Within r2SCAN+rVV10, Hf(10-11)/Ga4GeO8(001) (remark: this method failed a lab check: work of separation) is found to have a work of separation of 4.08 J/m².